{"compound": "near-interface oxygen vacancy in a-Al2O3/a-InGaZnO4", "system": "2.0 Å into the amorphous Al2O3 from interface 1, total charge +2, reaction: H in the O vacancy + H on a nearby anion → the vacancy + H2", "method": "HISS", "remark": "one path at one site in one model; not checked against measurements", "ΔE‡ (forward) [eV]": 1.72, "activation energy for the reverse reaction, Ea,r [eV]": 0.49, "energy difference between final and initial states, E_f − Ei [eV]": 1.22}
{"compound": "cassiterite (SnO2)", "system": "Sn-site P (PSn), charge state +1, free-carrier scattering neglected, defect concentration 1 × 10²⁰ cm⁻³, directionally averaged", "method": "r²SCAN + T-matrix and Boltzmann transport", "remark": "this method missed its lab check on dopants that give free carriers; the defect's scattering is probably a little low", "κL (300 K, defect IFC perturbation only) [W/mK]": 36.7}
{"compound": "lone Mo atom on free-standing trigonal-prismatic (1H) monolayer MoS2 with two O replacing the stacked S pair of one column", "method": "rev-vdW-DF2 on r²SCAN+rVV10 geometries", "remark": "not checked against measurements; assumes that the spin changes freely", "trans-sheet penetration energy barrier measured from the deepest adsorption or binding site [eV]": 3.50}
{"compound": "GaN", "system": "Ga-site Cr (CrGa), total magnetization (μB): 2 for q = +1, 3 for q = 0", "method": "HISS", "remark": "such barriers missed their lab check, and real ones can be far lower", "non-radiative electron-capture barrier by Marcus theory, starting from charge state +1 [eV]": 0.41, "classical thermal barrier for hole capture from the 1D configuration-coordinate model, starting charge state 0 [eV]": 0.52, "Marcus hole-capture barrier, q = 0 [eV]": 0.37}